Calculated properties

| Crystal | Space group | Theory | Result |
|---|---|---|---|
| RbKAgSb | P21/m | r²SCAN+rVV10 | electron effective mass along the b axis 0.21 m_0; effective electron mass at 11° to the [10−1] direction 0.71 m_0; effective electron mass at 6° to the [101] direction 0.87 m_0 |
| Ba2Eu3Si7 | P-62m | r2SCAN | largest sphere-integrated spin magnetic moment 6.77 μB |
| Mg2NiSi | P63/mmc | HSE06 | calculated E_gap 0.00 eV |
| C16H14N2O4 | P-1 | r²SCAN+rVV10 | principal component of the electric field gradient at the nitrogen site -7.91 ×10²¹ V/m²; N-site field-gradient asymmetry parameter 0.25; N NQCC (absolute value) 3.91 MHz; highest pure quadrupole resonance frequency of nitrogen 3.17 MHz |
| V5Cr4Au | P4/mmm | r2SCAN | average interband contribution to Im(ε) in the 800–2500 nm range 38 |
| Cs4CaPu3O12 | R-3 | r²SCAN+U | formation energy relative to the convex hull 47 meV per atom; density ρ 7.24 g cm⁻³ |
| Ba2IrAuC | P4/mmm | r2SCAN | avg. Bader vol. (Ba) 26.2 Å^3; avg. Bader vol. (Ir) 29.3 Å^3; avg. Bader vol. (Au) 35.9 Å^3; avg. Bader vol. (C) 13.7 Å^3 |
| Zn2MnTaO6 | P1 | r²SCAN+U | modulus of elasticity in shear 77.5 GPa; tensile modulus 203 GPa; Poisson's ratio ν 0.31; density ρ 7.15 g cm⁻³; modulus of hydrostatic compression 171 GPa; universal elastic anisotropy (AU) 0.31 |
| RbCuPu2S4 | Cmcm | r2SCAN | electron effective mass along the a axis 1.5 m_0; electron effective mass me* along the c direction 16 m_0; electron effective mass along the b axis 20 m_0 |
| Rh5Ir | Cmmm | r2SCAN | unscreened free-electron (Drude) plasma energy 8.80 eV; smallest principal Drude plasma energy ħω_p 8.21 eV; energy of the lowest-lying plasmon 9.15 eV; plasmonic quality factor −ε1/ε2 at 633 nm 1.1; solar absorptance at zero transmittance 17 %; luminous transmittance T_lum for a 10 nm thin film 9 % |
| CeYTe6 | Amm2 | HSE06 | calculated E_gap 0.00 eV |
| WFe2Pt | I-4m2 | r2SCAN | plasma frequency ωp 3.89 eV; root-mean-square Fermi velocity 3.65 ×10⁵ m/s; bulk resistivity × electron mean free path 13.2 ×10⁻¹⁶ Ω m²; minimum plasma frequency 3.20 eV; largest principal plasma frequency 4.19 eV; electrical resistivity times electron mean free path (ρ·λ) for transport along the best axis 11.8 ×10⁻¹⁶ Ω m² |
| Na2MnHf2Te6 | C2/m | r²SCAN+rVV10 | atomic volume 29.9 Å^3/atom |
| Sr3Mn2Cu2P4 | P-3m1 | r2SCAN | atomic volume 20.9 Å^3/atom |
| PrFeSi | P4/nmm | r2SCAN | unscreened free-electron (Drude) plasma energy 2.09 eV; energy of the lowest-lying plasmon 15.04 eV; solar absorptance at zero transmittance 49 %; luminous transmittance T_lum for a 10 nm thin film 34 %; average interband contribution to Im(ε) in the 800–2500 nm range 32 |
| RbH3Cl4 | R-3c | r2SCAN | principal component of the electric field gradient at the rubidium site -1.87 ×10²¹ V/m²; Rb-site field-gradient asymmetry parameter 0.00; Rb NQCC (absolute value) 6.05 MHz; highest pure quadrupole resonance frequency of rubidium 3.02 MHz; principal component of the electric field gradient at the hydrogen site 1.59 ×10²¹ V/m²; H-site field-gradient asymmetry parameter 0.02 |